{"formula": "ZrPt6Si6", "sg": "P6/mmm", "xc": "MACE-MPA-0 (machine-learned potential)", "ΔEf [eV/atom]": -0.43}